Computed values

C7H5P [Pc] | HSE06+D3 | computed smallest direct gap: 4.145 eV
ordered AlP₀.₄As₀.₂Sb₀.₄ [Imm2], 3 GPa | DFT (PBEsol) | cell volume per atom: 23.3 A^3/atom
Mo₃IrPtAl₃ [P3], P3 ordering, 50% unlike pairs | HSE06 hybrid DFT (remark: doubtful: it includes the strain energy of another functional's geometry) | E_f: -0.27 eV atom⁻¹
HfV₂C₂ [R3̄m], +1.5% uniaxial strain parallel to [112̄0] | r2SCAN meta-GGA | density of states N(E) averaged over approximately E_F ± 0.2 eV: 0.392 states/eV per atom | total energy per atom referenced to zero strain: 3.041 meV/atom | σ (uniaxial, tension positive): 5.530 GPa
AgCo₈ [I4/mmm] | SOGGA | net magnetic moment μ: 1.42 μ_B/atom
Al₃Ga₄N₄P₃ [Imm2], +3% uniaxial strain parallel to [010] | r2SCAN+rVV10 | longest P bond length in the first coordination shell: 2.299 Å | mean transverse normal strain: -0.844 %
Sc₃Zr₃MnSb₂ [P6̄2m], 3 GPa | PBEsol+DMFT | computed bandgap: 0.00 eV
C₁₂Br₈N₄S₂ [C2/m] | rVV10 | E_f: 0.29 eV atom⁻¹